According to optB88-vdW//rev-vdW-DF2, the surface reaction WO2Cl_ad → WO2_ad + Cl_ad on Si-terminated WSi2(112) (tetragonal phase) in the presence of 12.9 coadsorbed O per nm² (lateral cell area: 1.24 nm²) (remark: this method puts whole depositions too far uphill; the surface itself rearranges; the layer rearranges into a higher form than its reference, and a lower one may exist; may include a further rebuilding of the surface) has a reaction energy (each species adsorbed separately) of 0.26 eV.
According to harmonic transition-state theory on r2SCAN+rVV10//rev-vdW-DF2, the reaction [CH3][N]1[SiH2]2[N]([CH3])[C]12[CH3]* → cyclo[C(CH3)N(CH3)SiH2N(CH3)]* on Ni/Si-terminated NiSi(010) (axes b < a < c) (remark: the same calculation in rev-vdW-DF2 missed its lab check on barriers; further bonds break past the saddle) has a log10 of the backward rate constant in s⁻¹ (300 °C) of 6.9.
At the r2SCAN+rVV10//rev-vdW-DF2 level, the reaction Al(CH3CH(CH2)CH3)Br2* → Al(CH3CH(CH2)CH3)Br* + Br* on Al-terminated D023-ZrAl3(110) (remark: the same calculation in rev-vdW-DF2 missed its lab check) shows an activation barrier from the adsorbed reactant of 0.05 eV and an energy of the transition state relative to the gas-phase reactant of -2.21 eV.
At the PBEsol ΔSCF on r2SCAN geometries level, the calcium-hydrogen pair (Ca_Hf–H_i) in monoclinic HfO2 (charge -1, atom: Ca with 1 H at 2.17 Å and 7 O at 2.24 to 2.37 Å, part of the defect) (remark: such values missed their lab check, which had only other elements) shows a core-level Ca 2p binding-energy shift (relative to Ca on Hf's site at charge -2) of 0.39 eV.
According to ωB97X-D3(BJ), the product complex for the gas-phase ligand-exchange reaction CrO2Cl2 + AlI3 → CrO2ClI + AlClI2 (singlet state) has a Cr-Cl distance (bond that the reaction breaks) of 4.70 Å, a Cr-Cl Mayer bond order (bond that the reaction breaks) of 0.00, a Al-I distance (bond that the reaction breaks) of 4.41 Å, a Al-I Mayer bond order (bond that the reaction breaks) of 0.00, a Cr-I distance (bond that the reaction forms) of 2.40 Å and a Cr-I Mayer bond order (bond that the reaction forms) of 1.34.
At the hybrid DFT (HSE06) level, an O vacancy with added S near the interface of amorphous La2O3 on amorphous SiO2 (0.5 Å into the amorphous La2O3 from interface 1) (remark: one site in one model) shows a net spin moment (charge state +2) of 0.00 μB, a length of the S atom's shortest bond, to O (charge state +2) of 1.638 Å and an intrinsic atomic orbital (IAO) charge of the S atom (charge state +2) of 0.22 e.
At the hybrid DFT (HSE06) level, a silver-on-gallium substitution in wurtzite GaN (charge +1, spin 3/2, about C3v symmetry, nucleus: Ga with 4 N at 1.94 to 1.95 Å, 6.1 Å from the atom with the most spin, mean of 6 alike) (remark: the isotropic part lacks core polarization) shows an isotropic ⁶⁹Ga hyperfine coupling a of -2.16 MHz and an axial ⁶⁹Ga hyperfine coupling b (A∥ = a + 2b) of 0.18 MHz.
According to ωB97M-V//ωB97X-D3(BJ), the formation of MoO(OH)Br3 from MoO2Br2 and HBr via gas-phase addition (remark: not checked against measurements; part of the path wasn't followed, so the barrier may be higher) has an activation enthalpy at 298 K (from separated reactants, singlet path) of 60.0 kJ/mol.
At the r2SCAN ΔSCF on r2SCAN+rVV10 geometries level, an O atom (in O2Ru; bonded to Ru, and to Si of the surface) of reacted RuO4 (split into O2Ru (on Si) and 2 × O (on Si)) on Si(100)-(2×1) with the dangling bond of every dimer atom saturated by one F (adsorbate coverage of 0.85 per nm²) (remark: its lab check passed, but had no case like this; other products may be lower; less sure, as electrons probably drifted into a level that the hole pulls down) shows a core-level O 1s binding energy (from the vacuum level of the adsorbate-free surface, calibrated to one measured line) of 537.00 eV.
According to RPBE ΔSCF on r2SCAN+rVV10 geometries, a surface W atom (bonded to H, O and 10 W, and to O of the adsorbate; 1.1 Å below the adsorbate-free surface's top heavy atom) beside the adsorbed product of the step MeOH → OMe* + H* (MeOH dissociates at a bond to H) on W(110)-(2×1) with 0.5 ML of O in threefold hollow sites (adsorbate coverage of 0.88 per nm²) (remark: its lab check passed, but had no case like this; the product may have lower forms) has a core-level W 4f7/2 binding energy (from the Fermi level, calibrated to one measured line) of 31.73 eV and a core-level W 4f7/2 binding-energy shift (relative to the substrate's own line) of 0.34 eV.
According to PBEsol ΔSCF on r2SCAN+rVV10 geometries, a C atom (bonded to 3 H and C) of intact adsorbed EtNH2 on amorphous Al2O3 with 7.2 OH per nm² (coverage 0.90 per nm²) (remark: not checked against measurements; one small patch, and a learned potential made the glass; the surface is metastable, as it has a lower form) has a core-level C 1s binding-energy shift (relative to C bonded to 3 H and C in gaseous EtNH2) of 0.37 eV.
At the DFT (r2SCAN) level, an O atom (bonded to 4 Zn; 3.10 Å from the defect) at two interstitial H from a split H2 (charge 0; as one H on metal and a hydroxyl; the metals nearest to either H are Zn at 1.6 Å, Zn at 1.7 Å, In at 2.6 Å, Zn at 2.6 Å and In at 2.6 Å) in amorphous In-Zn oxide (In:Zn = 2:1) (remark: not checked against measurements; a learned potential made the glass; with the core hole its sign may differ) shows an initial-state O 1s binding-energy shift (relative to its element's mean in the defect-free film) of -0.20 eV and an initial-state O 1s binding-energy shift (relative to the same atom without the defect) of -0.18 eV.
According to DFT (r2SCAN), an O atom (bonded to 3 Ga; 3.42 Å from the defect) at an O vacancy holding one H (charge -1; as H on metal; the missing O was bonded to 3 Ga; nearest metals Ga at 1.8 Å, Ga at 1.8 Å, Ga at 1.9 Å, Zn at 3.6 Å and Ga at 3.6 Å) in amorphous ternary oxide containing gallium and zinc in a mole ratio of 5 to 1 (remark: not checked against measurements; a learned potential made the glass; metals trap two of the electrons; without the cell's charged background, about 0.2 eV higher per unit of positive charge; with the core hole its sign may differ) has an initial-state O 1s binding-energy shift (relative to its element's mean in the defect-free film) of 0.03 eV and an initial-state O 1s binding-energy shift (relative to the same atom without the defect) of 0.11 eV.
According to hybrid DFT (HSE06), the yttrium-yttrium pair (Y_Ge–Y_Ge) in hexagonal GeO2 (charge -1, spin 1/2, about C1 symmetry, nucleus: Ge with 4 O at 1.73 to 1.77 Å, 2.81 Å from the atom with the most spin) (remark: this charge is never the stable one; the isotropic part lacks core polarization) has a principal ⁷³Ge hyperfine value (smallest in size) of 2.37 MHz, a principal ⁷³Ge hyperfine value (middle in size) of 2.45 MHz and a principal ⁷³Ge hyperfine value (largest in size) of 2.73 MHz.
According to binary-encounter-Bethe (BEB) theory on G0W0 levels//ωB97X-D3(BJ), gaseous WF6(NMe3) (name: hexafluoro(trimethylamine)tungsten) (remark: not checked against measurements) has a peak total electron-impact ionization cross section of 21.7 Å² and an electron energy at the peak of the ionization cross section of 100 eV.
According to DFT (r2SCAN), an O atom (bonded to 1 Ga and 2 Zn; 3.34 Å from the defect) at two interstitial H from a split H2 (charge 0; as one H on metal and a hydroxyl; the metals nearest to either H are In at 1.7 Å, Zn at 2.4 Å, Zn at 2.4 Å, In at 2.8 Å and Zn at 3.4 Å) in amorphous InGaZnO4 of low density (4.75 g/cm³) (remark: such values missed their lab check; a learned potential made the glass; the structure isn't a minimum in HSE06) has a quadrupole coupling C_Q of ¹⁷O of 5.14 MHz and a field-gradient asymmetry η of 0.43.
According to r2SCAN on r2SCAN+rVV10 geometries, a surface Si atom (bonded to 3 Co and Si, and to O of the adsorbate; 0.6 Å above the adsorbate-free surface's top heavy atom) beside intact adsorbed RuO4 on CoSi2(111) without adsorbates, its outer trilayer consisting of one Co plane between two Si planes (adsorbate coverage of 0.91 per nm²) (remark: partly dissociated, with a bond stretched by over 18%; may be in another magnetic state; at best metastable, as a reacted form is lower; a bond of the surface opens) has a Bader charge of Si (ground state) of 1.20 e and a Bader charge of Si (with the core hole, counting its charge) of 0.60 e.
At the harmonic transition-state theory on rev-vdW-DF2 level, the reaction SiH2Cl2* → SiH2Cl* + Cl* on Si-terminated C54-TiSi2(111) precovered with 3.7 N(CH3)2 per nm² (1.36 nm² cell) (remark: this method missed its lab check on clean surfaces' barriers; the layer rearranges into a higher form than its reference, and a lower one may exist; any barrier to entering the layer is left out) shows a log10 of the reaction probability per collision from the gas (300 °C, if the layer doesn't block it) of -10.0.
At the PBE0-D3(BJ)/SMD//B3LYP-D4 with no outer waters and a literature proton hydration energy level, the dissociation of aqueous [B(C6H5O2)(OH)2] into H⁺ and [B(C6H4O2)(OH)2]⁻ (ligand, in any protonation state: catecholate) (remark: the same calculation in ωB97M-V/SMD missed its lab check; the method's mean absolute error on like measurements is 4.1 log units) shows a pKa at 25 °C of 3.3.
According to HSE06 on r2SCAN geometries, an O atom (bonded to 3 In and 1 Ga at 1.90 to 2.35 Å) in amorphous ternary oxide containing indium and gallium in a mole ratio of 3 to 1 (defect-free quenched configuration #8) (remark: such values missed their lab check; a learned potential made the glass) has a quadrupole coupling C_Q of ¹⁷O of 1.61 MHz.
According to DFT (r2SCAN), substitutional Si on the In site at the P core of the Lomer edge dislocation in indium phosphide (InP) (space group F-43m, no. 216) (Burgers vector 1/2⟨110⟩, line along ⟨110⟩, glide plane (001), core structure: 5/7 ring, one defect per 16.7 Å of line) (remark: the crystal between the cell's cores is strongly sheared) has a distance from Si to its nearest atom (in the bulk, charge +1) of 2.31 Å and a Löwdin charge of Si (in the bulk, charge +1) of 0.48 e.
At the r2SCAN+rVV10 level, the band of the Mo-Cl stretch of Cl bonded to Mo (one mode per cell) at the reacting site after the step MoO2Cl2 → MoO2Cl* + Cl* on InAs(110) (bare) (A_cell = 1.6 nm²) (remark: the product may have lower forms) shows a mean length of the stretching bonds of 2.239 Å and a Cartesian force constant between the bond's two atoms (along the bond) of 17.2 eV/Å².
At the DFT (r2SCAN) level, interstitial argon diffusion in tantalum carbide (TaC) (space group Fm-3m, no. 225) (in its stable configuration Ar displaces C and occupies its site, at the highest-energy transition state for 3D diffusion, Ar coordinated by 4 C and 4 Ta) shows a shortest Ar-C distance of 2.08 Å, a shortest Ar-Ta distance of 2.27 Å and a distance of Ar from the nearest ideal C site of 1.50 Å.
According to r2SCAN-D4//ωB97X-D3(BJ), the product complex of the gas-phase silylation Rh(Me-amd)(CO)2 + SiH4 → Rh(SiH3)(CO)2 + HMe-amd (singlet; HMe-amd: N,N'-dimethylacetamidine, Me-amd: N,N'-dimethylacetamidinate) (remark: not checked against measurements) has an enthalpy at 298 K relative to the separated reactants of -65.4 kJ/mol.